{"formula": "trigonal K₂Pb₂AsSb", "sg": "P3m1, no. 156", "case": "bismuth substituting for antimony, 1 out of 4", "xc": "HSE06", "remark": "doubtful: it includes the strain energy of another functional's geometry", "substitution energy E_sub [eV]": 0.25}